First-principles data

Compound  Symmetry  System  Theory  Remark  Half the trace of the surface stress tensor (tensile positive) [N/m]
Y2CaS4  Pnma, no. 62  (001) surface, outermost layer S, subsurface Y  r2SCAN  -  0.2
Ag2CeGe2  I4/mmm, no. 139  (101) surface, outermost layer half a layer of Ce, subsurface Ag  r2SCAN  -  0.3
ordered TiGe0.25Si1.75  I212121, no. 24  (011) surface, outermost layer half a layer of TiGeSi, subsurface TiSi2  r2SCAN  -  1.4
distorted 1T-niobium ditelluride  -  (40-1) surface, outermost layer Te, subsurface Te, Te, Nb and Nb  r2SCAN+rVV10  -  0.5
YCoGe  Pnma  (001) surface, ending in Y over Ge  r2SCAN  -  0.4
Y10Ge3Sb3  P-62m, no. 189  (10-10) surface, outermost layer GeSb, subsurface 2 Y  r2SCAN  -  1.4
FeCo2Al3  P4/mmm  (103) surface, ending in FeCo2Al3 over FeCo2Al3  r2SCAN  -  1.7
Sc6O  P-31m, no. 162  (10-10) surface, outermost layer 2 Sc, subsurface Sc2O  r2SCAN  -  1.7
Nb2SrKO6F  Immm, no. 71  (001) surface, outermost layer K, subsurface 2 O  r2SCAN  -  -0.6
tetradymite-type Sb2Te2Se  -  (01-111) surface, outermost layer Te, subsurface Sb  r2SCAN+rVV10  -  0.0
Cu2YLaSi2  P-3m1, no. 164  (10-10) surface, outermost layer CuSi, subsurface LaY  r2SCAN  -  0.1
CrB-type NiHf  -  (001) surface, outermost layer NiHf, subsurface NiHf  r2SCAN  -  1.7
NiYb  Pnma, no. 62  (210) surface, outermost layer Ni, subsurface Yb  r2SCAN  -  0.9
CuPt-ordered In0.5Ga0.5P  R3m, no. 160  (11-20) surface, outermost layer InGaP2, subsurface InGaP2  r2SCAN  -  0.6
Ca2Al3Si4  Cmc21  (010) surface, ending in 2 Si over Al  r2SCAN  -  0.3
Au2V3  I4/mmm, no. 139  (001) surface, outermost layer Au, subsurface V  r2SCAN  -  1.7
tetragonal Ni2BaP4  -  (211) surface, outermost layer NiP, subsurface BaP2  r2SCAN  -  -0.4
Rh2Lu Laves phase  -  (111) surface, outermost layer half a layer of Rh, subsurface Lu  r2SCAN  -  2.6
hcp yttrium  -  (0001) surface, outermost layer Y, subsurface Y  r2SCAN  -  0.8
manganese tetraboride  Pnnm, no. 58  (010) surface, outermost layer B, subsurface B and Mn  r2SCAN  -  5.4
Co2YB2  I4/mmm, no. 139  (103) surface, outermost layer Co, subsurface B  r2SCAN  -  1.5
Ni2Pt  C2/m  (100) surface, ending in NiPt over 2 Ni  r2SCAN  -  2.7
RuTmB2  Pnma, no. 62  (100) surface, outermost layer Ru, subsurface 2 B  r2SCAN  -  0.3
SnCuEr3S7  P63, no. 173  (10-10) surface, outermost layer S, subsurface S and Er  r2SCAN  4f levels left out  1.2